1. NbS2 (Pa-3): r2SCAN+D3(BJ) DOS within ~0.4 eV of E_F 0.895 states/eV per atom, G_VRH 38.33 GPa, Hill-averaged Young's modulus 104.7 GPa, relative energy vs. the R3m polymorph 393.7 meV/atom, Poisson's ratio (Voigt–Reuss–Hill average) 0.366, longitudinal sound speed in the polycrystalline material 6.226 km/s
2. AgCuHgGeTe4 (P1): N12 DOS within ~0.4 eV of E_F 0.277 states/eV per atom